Computed values

Bi2MgTe4 (R-3m) by DFT-HSE06 -> calculated lowest direct bandgap 1.18 eV, calculated Eg (with SOC) 0.12 eV
monoclinic PdSeO4 (C2/c, #15) by DFT-r2SCAN -> energy separation to the next conduction band at the CBM 0.11 eV, closest approach in energy of the top valence band to the next lower band around the VBM 0.06 eV, hole effective mass in the lightest direction 3.77 m0, hole effective mass in the heaviest direction 6.98 m0, magnitude of the exchange splitting of the valence band edge 0.00 eV, separation ΔE between the top valence band and the next lower band at the hole band edge 0.12 eV
rhombohedral Sc7In8RuF48 (R-3, #148) by DFT-r2SCAN (remark: the magnetic order is undecided) -> site magnetic moment (max.) 0.66 μ_B, magnetisation μ0M 0.01 T, energy change from FM to the most stable non-FM ordering 0.0 meV per magnetic atom
triclinic Na4Ni5O10 (P-1, #2) by r2SCAN+U -> enthalpy of formation -1.3 eV/atom
monoclinic Mg5CdS6 (C2/m, #12) by DFT-r2SCAN -> ρ 3.26 g cm⁻³, formation energy with respect to competing phases 26 meV/atom, crystal binding energy relative to isolated atoms 3.79 eV/atom
Bi2Mg4O9 (P-3c1) by DFT-r2SCAN -> ρ 6.38 g cm⁻³, formation energy with respect to competing phases -5 meV/atom, crystal binding energy relative to isolated atoms 4.49 eV/atom
trigonal Rb16K7TlRh8Cl48 (P-3m1, #164) by HSEsol -> calculated E_gap 3.2 eV
(101) orthorhombic FeNiSi surface (Pnma, #62) by DFT-r2SCAN -> workfunction 4.5 eV
(100) rocksalt CaO surface (Fm-3m, #225) by DFT-r2SCAN (remark: with the H2O split) -> cation-site H2O adsorption energy -0.98 eV, E_ads(H2O) − E_ads(NH3) on a metal or metalloid ion -0.50 eV
hexagonal AuScO2 (P63/mmc, #194) by DFT-HSE06 -> calculated lowest direct bandgap 3.01 eV, calculated Eg (with SOC) 2.75 eV, ρ 8.22 g cm⁻³, formation energy with respect to competing phases 18 meV/atom
trigonal Hf6N (P-31m, #162), single platinum impurity atom by DFT-r2SCAN -> platinum heat of solution -0.34 eV, solution enthalpy ΔH_sol of Pt at the solid solubility limit 2.29 eV, volume change per Pt solute atom -6.2 Å^3
(001) tetragonal Mn5In2Si surface (I4/mmm, #139) by RPBE -> ΔE_H (RPBE) -0.40 eV, ΔE_N (RPBE) -1.65 eV, RPBE adsorption energy difference E_ads(H) − E_ads(N) 1.25 eV
(310) cubic Ca4Al6O12S surface (I-43m, #217) by DFT-r2SCAN (remark: may be polar) -> γ_surf 1.6 J/m2
KLaTe2 (R-3m) by HSE06+D3 -> enthalpy of formation -1.7 eV/atom
Y4AlN3 (P63/mmc) by DFT-r2SCAN -> ρ 5.05 g cm⁻³, formation energy with respect to competing phases 86 meV/atom, crystal binding energy relative to isolated atoms 5.82 eV/atom, electronic DOS g(EF) 0.25 per eV per atom
(001) monoclinic C6O3N6 surface (P21, #4) by r2SCAN+rVV10 -> γ_surf 0.1 J/m2
(100) orthorhombic LaPd2Ge surface (Pnma, #62) by DFT-r2SCAN -> r2SCAN-calculated hydrogen adsorption energy ΔE_H -0.32 eV
rhombohedral Li3YS3 (R-3, #148) by the study of doping limits (r2SCAN+rVV10, against HSE06's band edges) -> n-type doping limit below the conduction band minimum 0.38 eV, p-type pinning energy relative to the VBM 1.45 eV
FeCo5Ge3 (P63/mcm) by DFT-r2SCAN -> atomic volume 12 Å³/atom
C15 ZrZn2 (Fd-3m, #227) by DFT-r2SCAN -> enthalpy of formation -0.4 eV/atom; vs experimental value: formation enthalpy -148 kJ/mol (298 K)
Sc4CuGa3 (R-3m) by DFT-r2SCAN -> enthalpy of formation -0.6 eV/atom
hexagonal La3AgSiS7 (P63, #173) by r2SCAN+rVV10 -> calculated E_gap 2.2 eV
(001) orthorhombic Ba4PdIn3 surface (Pmm2, #25) by DFT-r2SCAN (remark: on the first side of (001), S next to Ba, H to Ba and In) -> H2S dissociated-state energy with the fragments next to each other (r2SCAN meta-GGA) -2.24 eV
tetragonal RuPdAl2 (P4/mmm, #123) by DFT-r2SCAN -> elastic shear modulus 105 GPa, modulus of elasticity in tension 267 GPa
SrNiAl4 (Cmcm), (041) surface, no spin by DFT-r2SCAN -> workfunction 3.8 eV
(011) orthorhombic Ca3Au4Ga4 surface (Immm, #71) by DFT-r2SCAN -> non-dissociative H2O adsorption energy with the r2SCAN functional -0.98 eV
NdPt5 (P6/mmm), (11-21) surface by BEEF-vdW, on RPBE's structures -> energy of adsorption Ead of oxygen at the BEEF-vdW level 0.24 eV
orthorhombic Pr3Au5In (Pmn21, #31) by DFT-r2SCAN (remark: 4f moments left out) -> total magnetic moment per atom 0.0 μB per atom
(001) monoclinic La3Au7Ge4 surface (C2/m, #12) by DFT-r2SCAN -> γ_surf 0.8 J/m2
tetragonal MgHgSi2P4 (I-4, #82), point defect Li_i by a hydrogen-like model (on r2SCAN's band mass) (remark: a hydrogen-like estimate) -> donor ionization energy 0.03 eV, min(ET − EV, EC − ET) for the deepest defect level 0.03 eV
tetragonal Sc2TcSi2 (P4/mbm, #127) by DFT-r2SCAN -> mean formation energy of a set of vacancies 2.76 eV
tetragonal Ni5AsTe2 (I4/mmm, #139) by r2SCAN+rVV10 -> bulk modulus 44 GPa